Computed values

| formula | space group | theory | remark | magnetic moment [μB/atom] |
|---|---|---|---|---|
| SrPt3O6 | C2/m | DFT (r2SCAN) | - | 0.0 |
| monoclinic Na$_2$Ti$_9$N$_{12}$ | C2/m, monoclinic | DFT (r2SCAN) | - | 0.0 |
| monoclinic Ag$_4$Hg$_4$V$_3$O$_{12}$(AsO$_4$) | P2, monoclinic | DFT (r2SCAN) | - | 0.0 |
| triclinic Ti$_{16}$N$_{17}$ | P$\bar{1}$, triclinic | r2SCAN+rVV10 | - | 0.0 |
| MgSeO4·2H2O | R3 | DFT (r2SCAN) | - | 0.0 |
| cristobalite-like GeSe$_2$ | I$\bar{4}$2d, tetragonal | r2SCAN+rVV10 | - | 0.0 |
| CsGaSb4Si2Se12 | I-42d | r2SCAN+rVV10 | - | 0.0 |
| tetragonal Ni$_{12}$In$_2$AlTe$_2$ | I4mm, tetragonal | DFT (PBEsol) | the magnetic order is undecided | 0.1 |
| hexagonal PbTe | P6$_3$/mmc, hexagonal | r2SCAN+rVV10 | - | 0.0 |
| hexagonal InNbO$_2$ | P$\bar{6}$m2, hexagonal | r2SCAN+rVV10 | - | 0.0 |
| tetragonal Li$_4$Zn$_3$S$_5$ | I$\bar{4}$m2, tetragonal | DFT (r2SCAN) | - | 0.0 |
| D019 WCo$_3$ | - | DFT (r2SCAN) | - | 0.0 |
| tetragonal Hf$_3$Os$_2$AuBi | I4/mmm, tetragonal | DFT (r2SCAN) | - | 0.0 |
| monoclinic Fe$_5$O$_7$ | Cm, monoclinic | r2SCAN+U | - | 0.3 |
| monoclinic Mg$_2$ZnP$_3$H$_3$ | C2, monoclinic | hybrid DFT (HSE06) | - | 0.0 |
| orthorhombic Co$_2$MoN$_3$ | Imm2, orthorhombic | DFT (r2SCAN) | - | 0.0 |